Calculated properties

crystal & space group & system & method & result \\
\hline
C$_{2}$HfN$_{4}$ & Pbcn & Rh$_{Hf}$ defect & the study of a defect (r²SCAN, against HSE06's band edges) & E$_{f}$(defect) at E$_{F}$ = (E$_{V}$ + E$_{C}$)/2 for the most favorable chemical potentials 2.71 eV \\
C$_{2}$Hf$_{3}$O & C2/m & - & r2SCAN & bulk elastic modulus 231 GPa \\
GeHfHo & P4/nmm & - & LDA & ρ$_{calc}$ 10.93 g cm⁻³; E$_{compound}$ − E$_{competing}$ phases 31 meV/atom; DOS at E$_{F}$ 0.79 per eV per atom \\
Cd$_{2}$GeN$_{4}$Sn & Pmn2$_{1}$ & (110) facet & r2SCAN & surface energy σ 1.31 J m-2 \\